[PBEsol] SbAl2BN4 (Cm), at 5 GPa: lattice constant a = 11.23 Å, lattice constant b = 2.936 Å, lattice constant c = 5.372 Å, density = 4.936 g/cm³, mean distance to the nearest neighbour = 1.765 Å, mean distance from the Al site to its 4 nearest neighbours = 1.944 Å
[LDA] InGaAlAs3 (#8), uniaxially strained by -1% along [001]: calculated smallest direct gap = 0.443 eV
[LDA] Co5Ag2Cu (#156): formation energy = 0.29 eV per atom
[r2SCAN] SD-Li2PNO2 (remark: doubtful): hole mass (harmonic mean over directions) = 4.920 m_e
[AM05+SOC] hcp iridium: density of states within about 0.2 eV of the Fermi level = 1.183 states/eV per atom
[PW91] ordered In0.5Ga0.5S, sheet: calculated band gap = 1.87 eV
[GLLB-SC] HCdOCl (#186): calculated band gap = 4.76 eV
[PBE] PbCdS2 (P3m1): mean electron effective mass = 0.42 electron masses
[PET-MAD-S 1.6+D3(BJ) (machine-learned potential)] ordered InP0.4As0.6 (#44): elastic Debye temperature = 246.3 K
[LDA] SnSrHf2O6 (#38): formation energy = -3.33 eV per atom
[MACE-MPA-0 (machine-learned potential)] Ag3Cu3Sn2 (#25), pressurized to 10 GPa: volume = 15.6 Å³ per atom
[PBE] NbWCN (P3m1), +0.75% biaxial strain in the (0001) plane: lattice constant a = 2.964 Å, lattice constant c = 5.747 Å, density = 11.50 g/cm³, mean distance to the nearest neighbour = 2.210 Å, shortest distance from Nb to its first shell of neighbours = 2.276 Å, longest distance from Nb to its first shell of neighbours = 2.280 Å